Crystal  Symmetry  Theory  Atomic volume [A^3/atom]
ZnSn2  C2/m  r2SCAN meta-GGA  23.5
Zn$_2$CuGe  Pmm2  HSE12s  15.4
AlAu$_5$In  P4/mmm  OFR2  18.0
Pd$_3$CaB  P4mm  PET-OMat-S (machine-learned potential)  16.0